First-principles data

PBEsol run on CsKAg2Te2 (P-3m1), on the lattice of CsKNa2Te2 (remark: without LO-TO splitting) finished: highest zone-center phonon = 145 cm-1
MACE-MPA-0 (machine-learned potential) run on LaZnPO (R-3m), -4.5% uniaxial strain along [11-20], other dimensions held (remark: without LO-TO splitting) finished: highest zone-center phonon = 396 cm-1